Compound, Method, Valence band offset E_v(SrV2O6) − E_v(AlAs) [eV], Conduction band offset E_c(SrV2O6) − E_c(AlAs) [eV]
Pnma SrV2O6(001) on F-43m AlAs(110), r2SCAN+rVV10 with HSE06 band edges, -3.70, -1.47